Compound  Symmetry  System  Method  Remark  Result
exchange reaction MoH2Cl3(g) + SiH4(g) → MoH3Cl2(g) + SiH3Cl(g)  -  -  ωB97M-V on a saddle from the learned potential OrbMol-v2  not checked against measurements; DFT didn't confirm this saddle  saddle-point electronic energy relative to the reactant asymptote on the doublet potential energy surface 54.9 kJ/mol
Hf at the Σ19 (116)[1-10] symmetric tilt grain boundary in bcc Mo  -  one solute atom per 0.61 nm²  DFT-r2SCAN  this method missed its lab check  ΔE_seg for the most stable segregation site, bulk Mo substitutional reference (negative = attractive) -1.11 eV
α-In2Se3-type monolayer of Ga2S2Se (S-Ga-S-Ga-Se from the bottom)  -  polar initial geometry, 4-coordinated metal lower and 6-coordinated metal upper, then relaxed  r2SCAN+rVV10  not checked against measurements  thickness between the outermost atomic planes 5.99 angstrom; z of the middle anion minus the mean metal z 0.337 angstrom; P_2D (out of plane, positive upward) -11.45 pC/m; change in electrostatic potential from the vacuum below to the vacuum above -1.293 V
orthorhombic Pca2_1 Hf0.5Zr0.5O2 with Gd and Si on 12.5% and 6.25% of the cation sites and compensating V_O on 3.12% of the O sites  -  zero stress, one Hf13Zr13Gd4Si2O62 special quasirandom structure (SQS)  r2SCAN+rVV10  a more distorted form of the stress-free polar phase is lower  ⟨δ_polar⟩ of the anions from fluorite sites 0.237 angstrom
HfZrO4  Pc  C_O-Y_Zr pair, polar orthorhombic phase, Hf and Zr in alternate (001) planes, charge +2, at a 4-fold site of O, C1 symmetry, local vibrational mode: the 2nd highest of 2, an asymmetric O-C-O stretch  RPBE at r2SCAN's lattice  its lab check passed, but had no case like this  harmonic vibrational frequency 977 cm^-1
interstitial O near the a-HfO2/a-InGa3Zn2O8 interface  -  0.4 Å into the amorphous InGa3Zn2O8 from interface 2, bonded to 1 Ga + 1 Hf + 1 O at charge 0, bonded to 1 Ga + 2 Hf + 1 Zn at charge -2  DFT-HSE06  one site in one model; the glass itself may hold the carrier; this method missed its lab check  E_t − E_v (0/-2), a-InGa3Zn2O8 1.93 eV; depth of the (0/-2) defect level below the conduction band edge of amorphous InGa3Zn2O8 0.93 eV; E_t − E_v (0/-2), a-HfO2 1.86 eV; depth of the (0/-2) defect level below the conduction band edge of amorphous HfO2 3.70 eV
SiH3CH3 on CO-precovered (9.7 nm⁻²) Si-terminated tetragonal MoSi2(112)  -  slab cell with a surface area of 1.24 nm²  optB88-vdW//rev-vdW-DF2  the same calculation in rev-vdW-DF2 missed its lab check on clean surfaces; the surface itself rearranges; the layer rearranges into a lower form than its reference; an adsorbed state may be short-lived; the layer has a lower arrangement that the search missed; may include a further rebuilding of the surface  adsorption energy, with more negative values meaning stronger binding -0.59 eV; change in adsorption energy relative to the clean surface (positive = weaker binding) -0.21 eV
CF2 adsorbed on low-cristobalite SiO2(101) with a surface Si–H density of 4.9 nm⁻²  -  coverage 0.61 per nm², reacted: CHF2 (with H from the surface, on Si)  HSE06-D3//r2SCAN+rVV10  not checked against measurements; other products may be lower  E_ads for reactive adsorption from the gas phase (negative if exothermic) -2.74 eV
Co substituting for Ru at the Σ5 (210)[001] symmetric tilt grain boundary in CsCl-type RuAl  -  2.51 solute atoms per nm²  r2SCAN + Landauer transport  this method missed its lab check on pure metals' clean boundaries; the functionals differ widely on the added resistance; what a magnetic solute adds depends strongly on the functional; may not be converged; its magnetic state is unsure  solute contribution to the specific grain boundary resistance 0.35 fΩ m²; Sharvin-corrected specific resistance 2.15 fΩ m²; mean electron reflection probability 74.3 %; Landauer–Büttiker conductance per unit area 0.3446 ×10¹⁵ S/m²
GaP  F-43m  perfect screw dislocation, Burgers vector 1/2⟨110⟩, line along ⟨110⟩, lowest core structure found, dipole array with cores 19 Å apart  dielectric-dependent r2SCAN hybrid on r2SCAN geometries  the same calculation in HSE06 missed its lab check  HOMO position above bulk E_v, bulk bandgap 2.35 eV 0.14 eV
hydroxylated monoclinic ZrO2 (-111) facet with 4.5 μ-OH groups per nm²  -  surface O atom (bonded to H and Zr; accepting an H bond from O; 0.3 Å above the adsorbate-free surface's top heavy atom) beside intact adsorbed H2O, coverage = 0.75/nm2  r2SCAN+rVV10  a bond of the surface opens  interatomic distance between bonded O and H atoms 0.96 angstrom; interatomic distance between bonded O and Zr atoms 2.11 angstrom; H···A distance as acceptor A in O–H···A 1.48 angstrom
interstitial H near the interface of Si3N4 on the polar faces of GaN  -  2.7 Å into the amorphous Si3N4 from interface 1, the Ga face, (0001), of GaN against Si3N4, bonded to 1 N at charge +2, bonded to 1 Si at charge -1  TASK  one site in one model; a metastable level in HSE06; the defect moves or rebonds away from this site; the H stays a proton, with its electrons on the stack's own atoms; the same calculation in HSE06 missed its lab check  trap energy E_T − E_V for the +1/0 transition, with respect to the GaN valence band 2.84 eV
4H-SiC  P63mc  Al on C's site, on the hexagonal site of C, net spin 1 μB at charge 0 and 0 μB at charge -1, in a metastable form at charge -1  HISS  the same atoms are lower as another defect; such values missed their lab check  full width at half maximum of the emission band at 0 K for electron capture at charge 0 0.42 eV; emission bandwidth at 0 K for hole capture by a center of charge -1 0.40 eV
amorphous In-Zn oxide (In:Zn = 1:2)  -  O atom (bonded to 1 In and 3 Zn; 3.19 Å from the defect) at interstitial H (charge -1; as a hydroxyl; nearest metals Zn at 2.4 Å, Zn at 2.5 Å, In at 2.9 Å, Zn at 3.0 Å and In at 3.1 Å)  LAK on r2SCAN geometries  such values missed their lab check; a learned potential made the glass; it may ionize in a larger cell; metals trap two of the electrons, and in HSE06 such forms are almost never as stable as charge +1; includes a lasting rearrangement of the glass  ¹⁷O quadrupolar coupling constant C_Q -2.54 MHz
wurtzite Zn0.67Mg0.33O with Ga on 8.33% of the cation sites and compensating vacancies on 4.17% of the cation sites  -  stress-free, one quasi-random Zn26Mg16Ga4O48 cell, lowest unconstrained path found for polarization reversal in 48 formula units  DFT (LDA)  not checked against measurements  barrier height for polarization switching 16.2 meV per formula unit
CHCN* → CHC* + N* step on the (101) face of Al/Cu-terminated θ-CuAl2  -  -  r2SCAN+rVV10//rev-vdW-DF2  not checked against measurements; the surface itself rearranges  energy change of the surface reaction, each species adsorbed on its own -0.02 eV
amorphous indium-zinc oxide (2:1 In:Zn)  -  O atom (bonded to 2 In and 2 Zn; 3.59 Å from the defect) at an O vacancy (charge +2; the missing O was bonded to 2 In and 1 Zn; nearest metals In at 2.1 Å, Zn at 2.4 Å, In at 3.0 Å, Zn at 3.0 Å and In at 3.2 Å)  LAK on r2SCAN geometries  such values missed their lab check; a learned potential made the glass; includes a lasting rearrangement of the glass  ¹⁷O quadrupolar coupling constant C_Q 1.92 MHz
diffusion of the interstitial H along the coincidence interface of RuAl(110) with Si-terminated 3C-SiC(111)  -  domain-matched at 13:20 surface unit cells, 16.1° twist, SiC carrying strains of 0.8% and -1.3%  DFT-r2SCAN  this method missed its lab check; an idealized interface  energy of the defect at the boundary minus that of the same defect in bulk RuAl -0.71 eV
H-precovered Rh(211) (15.0 H per nm²) with adsorbed H2  -  slab cell with a surface area of 1.07 nm²  r2SCAN+rVV10//rev-vdW-DF2  the slab's lower magnetic state isn't used; a rough estimate, and no saddle  energy cost of forcing the molecule through the layer, with respect to the gas 0.01 eV
gas-phase ligand exchange Ru(CH3)Cp(CO)2 + SiH3N(CH3)2 → Ru(N(CH3)2)Cp(CO)2 + SiH3CH3  -  -  PW6B95-D3(BJ)//ωB97X-D3(BJ)  not checked against measurements  enthalpy change from reactants to products at 298 K 62.0 kJ/mol
near-interfacial As vacancy in the HfO2/InAs(001) heterostructure (In-terminated substrate)  -  1.9 Å deep in InAs, measured from interface 1 (upper cation-terminated (001) face of InAs against HfO2), 4 In neighbours  DFT-r2SCAN  one site in one model; one charge is only metastable; includes a wider rearrangement of the stack; not converged with the cell's size; the same calculation in HSE06 missed its lab check  trap energy E_T − E_V for the +1/-1 transition, with respect to the InAs valence band 0.44 eV; trap energy E_T − E_V for the 0/-1 transition, with respect to the InAs valence band 0.34 eV; trap energy E_T − E_V for the -1/-2 transition, with respect to the InAs valence band 0.95 eV; trap energy E_T − E_V for the -1/-3 transition, with respect to the InAs valence band 0.83 eV; trap energy E_T − E_V for the -2/-3 transition, with respect to the InAs valence band 0.71 eV; trap energy E_T − E_V for the -3/-4 transition, with respect to the InAs valence band 1.59 eV
hydroxylated monoclinic HfO2(001), with 7.6 bridging OH per nm²  -  C atom (in C8H25N4Sn; bonded to 3 H and N; one of 8 alike) of reacted Sn(NMe2)4 (turned into C8H25N4Sn (with H from the slab, on Hf and O)), coverage 0.95 per nm²  PBEsol ΔSCF on r2SCAN+rVV10 geometries  its lab check passed, but had no case like this; other products may be lower  C 1s core-level binding energy (CLBE, from the surface's pre-adsorption vacuum level, aligned to one measured peak) 290.86 eV
c-BN  -  Be_B-Be_B pair, -1 charge state, S = 1/2, near-C2v symmetry  r2SCAN on HSE06 geometries  -  total boron spin population -0.02 electrons; total beryllium spin population 0.04 electrons; total nitrogen spin population 0.98 electrons
α-AlF3(01-12) at its sixfold site  -  reaction Al* + CH3CN(g) → Al(CH3CN)* at a top Al atom (originally bonded to 6 F), 1.92 nm² cell  rev-vdW-DF2//r2SCAN+rVV10  not checked against measurements; a state may be metastable  ligand uptake energy (negative = exothermic) -1.47 eV